[SevenNet-0 (machine-learned potential)] hexagonal MgCuS2 in P-6m2 (remark: doubtful: it includes the strain energy of another functional's geometry): energy of formation = -0.58 eV per atom
[GGA-PBEsol] CuFeCl4 in Cmmm: energy of formation = -0.68 eV per atom
[PBE+D3] rhombohedral Zn2CdMg2Se5 in R3m (remark: doubtful: it includes the strain energy of another functional's geometry): energy of formation = -0.88 eV per atom
[GGA-PBE] monoclinic Mn3Cr3P2 in C2: energy of formation = -0.37 eV per atom
[GGA-PBE] cubic CsS2O6 in Fd-3m: energy of formation = -0.57 eV per atom
[GGA-PBE] cubic copper sulfate in F-43m: energy of formation = -0.94 eV per atom [measured: CuSO4 (chalcocyanite, Pnma): formation enthalpy -771.4 kJ/mol (298.15 K)]
[GGA-PBEsol] monoclinic Pb2SO5 in C2/m: energy of formation = -1.48 eV per atom [measured: formation enthalpy -1182 kJ/mol (lanarkite, 298 K)]
[revTPSS] CSi3O8 in C2/m: energy of formation = -1.82 eV per atom
[SevenNet-0 (machine-learned potential)] tetragonal Na2AgN in P4/mmm: energy of formation = 0.20 eV per atom
[WC] Ir2Ni2GeSi in P3m1 (remark: doubtful: it includes the strain energy of another functional's geometry): energy of formation = -0.31 eV per atom
[SevenNet-0 (machine-learned potential)] HfGeO4 in C2/m: energy of formation = -2.57 eV per atom
[GGA-PBE] orthorhombic CdZn2S3 in Cmc21: energy of formation = -0.74 eV per atom
[GGA-PBEsol] antifluorite Mg2Ge in Fm-3m: energy of formation = -0.29 eV per atom [measured: formation enthalpy -115 kJ/mol (298 K, derived from thermodynamic data)]
[GGA-PBE] rhombohedral Ga3InAsSb3 in R3m: energy of formation = -0.16 eV per atom
[PBE+U] Ba2VSi2O8 in P4bm: energy of formation = -3.23 eV per atom
[PET-OMat-S (machine-learned potential)] hexagonal gallium nitride in P63/mmc (remark: doubtful: it includes the strain energy of another functional's geometry): energy of formation = -0.14 eV per atom [measured: GaN (P63mc): formation enthalpy -37.7 kcal/mol (standard heat of formation extracted from N2 equilibrium pressure curve, equilibrium N2 pressure)]